Simulation summary

compound & case & functional & local spin population from Voronoi analysis [electrons] & integrated s spin density inside the atomic PAW sphere [electrons] & site-projected net spin of p character (PAW sphere) [electrons] \\
\hline
c-Si & substitutional S adjacent to a C interstitial defect, charge +1, spin 1/2, about Cs symmetry, nucleus: Si with 4 Si at 2.35 Å, 5.43 Å from the atom with the most spin, mean of 2 alike & HSE06 & 0.009 & 0.001 & 0.003 \\